DFT results

4H-SiC [P6_3mc, #186], substitutional bismuth impurity at the silicon site, polytype 4H, site Si_h, q = +1, N_def = 1E20 cm^-3, carrier scattering excluded; PBEsol (partly with r²SCAN force constants) + T-matrix and Boltzmann transport (remark: the same calculation in r2SCAN missed its lab check on dopants that give free carriers; the defect's scattering is probably a little low; from a small supercell, whose images affect the defect strongly); mean phonon-defect scattering rate from the force-constant change alone (2 THz): 0.047 ns⁻¹; mean phonon-defect scattering rate from the force-constant change alone (3 THz): 0.31 ns⁻¹; mean phonon-defect scattering rate from the force-constant change alone (4 THz): 1.3 ns⁻¹; mean phonon-defect scattering rate from the force-constant change alone (6 THz): 17 ns⁻¹; mean phonon-defect scattering rate from the force-constant change alone (8 THz): 89 ns⁻¹; mean phonon-defect scattering rate from the force-constant change alone (12 THz): 24 ns⁻¹